According to r2SCAN+rVV10, a free-standing (010) slab of nonpolar orthorhombic (Pbcn) HfO2 with 6 cation layers (Miller indices referred to a 4.9 × 5.7 × 5.2 Å cell, 1 H2O adsorbed per 25 Å² surface cell on each side) (remark: not checked against measurements; it may have no barrier to the lower form; only metastable) has a surface stress fxx (x along the 4.90 Å cell edge, tensile > 0) of 1.30 N/m, a transverse surface stress (90° to the 4.90 Å cell axis, tensile > 0) of 2.66 N/m and a magnitude of the shear component of the surface stress along the 4.90 Å axis of 2.90 N/m.